First-principles data

We ran r²SCAN on Fe13Ge3 (Pm-3m) and found that its formation energy is -0.04 eV per atom.

When Nb2SnC MAX phase (P63/mmc) is calculated with r²SCAN, the formation energy is -0.49 eV per atom.

When La3SiSb (Pnma) is calculated with r2SCAN+rVV10, the formation energy is -0.97 eV per atom.

Measurements on Sr3Al2O6 (Pa-3) find a formation enthalpy of -3544.7 kJ/mol (298 K). When tristrontium aluminate (P21/c) is calculated with r²SCAN, the formation energy is -3.15 eV per atom.